Calculated properties

r2SCAN meta-GGA gives Cu2In [Cmcm, No. 63] (remark: doubtful) an energy relative to the Fd-3m phase of 46.27 meV per atom.
DFT (PBEsol) predicts that CuAuSn [I4/mmm, No. 139] (+1.5% biaxial strain in the (001) plane, other dimensions held) (remark: without LO-TO splitting) has a highest-frequency Γ mode without LO–TO splitting of 174 cm⁻¹.
RPA@r2SCAN gives B4AsP3 [P-43m, No. 215] a formation energy per atom of -0.41 eV per atom.
SevenNet-0 (machine-learned potential) gives HfNb4Mo [Amm2] a volume of 18.3 A^3/atom.
DFT (PBEsol) gives TaNb3C4 [I4/mmm, No. 139] a volume of 11.0 A^3/atom.
r2SCAN meta-GGA gives BaSr2Ca2O5 [C2/m] a formation energy per atom of -2.97 eV per atom.
PET-MAD-S 1.6 (machine-learned potential) gives Ta10MoW [C2/m, No. 12] a volume of 17.7 A^3/atom.
r2SCAN meta-GGA predicts that CuAgIn4Sn4 [Amm2, No. 38] (remark: doubtful: it relaxed to a cell whose proportions differ from the given one's by over 8%) has a computed band-gap energy of 0.00 eV.